Computed values

Task: estimate the r2SCAN result for CeN (Fm-3m).
Answer: m_spin(Ce) 0.62 μ_B

Q: What does revPBE+D3 give for cubic B6Ce (No. 221)?
A: The m_spin(Ce) is 0.66 μ_B.
Experimentally, it has an ordered moment of 0.7 μB (CaB6 type, for Ce, 1.3 K).

Task: estimate the BEEF-vdW result for hexagonal B2CeCo3 (No. 191).
Answer: m_spin(Ce) 0.00 μ_B and m_spin(Co) 0.00 μ_B

Task: estimate the r2SCAN result for filled skutterudite CeFe4P12.
Answer: m_spin(Ce) 0.00 μ_B

Q: What does vdW-DF-cx give for orthorhombic CeSi (No. 62)?
A: The m_spin(Ce) is 0.59 μ_B.

Q: What does PBE give for monoclinic CeO4P?
A: The m_spin(Ce) is 0.94 μ_B.

Task: estimate the optB88-vdW result for CeCoIn5 (P4/mmm).
Answer: m_spin(Ce) 0.81 μ_B and m_spin(Co) 0.16 μ_B

Q: What does r²SCANh give for monoclinic CeP2S7Tl2 (No. 14)?
A: The m_spin(Ce) is 0.99 μ_B.

Task: estimate the r²SCAN+rVV10 result for tetragonal CeIn5Rh (No. 123).
Answer: m_spin(Ce) 0.94 μ_B
In experiments on it, the ordered moment is 0.8 μB (for Ce, approximate value).

Task: estimate the vdW-DF2 result for cubic CeS (No. 225).
Answer: m_spin(Ce) 1.07 μ_B
In experiments on it, the ordered moment is 0.57 μB (cubic, for Ce, 4.2 K).

Task: estimate the r²SCAN+D3 result for CeOs4P12 (Im-3).
Answer: m_spin(Ce) 0.54 μ_B

Task: estimate the HSE06+D3 result for tetragonal CeCu2Si2 (No. 139).
Answer: m_spin(Ce) 0.95 μ_B
When it is measured, the ordered moment is 0.1 μB (ThCr2Si2 type, for Ce, incommensurate spin-density-wave order, neutron diffraction).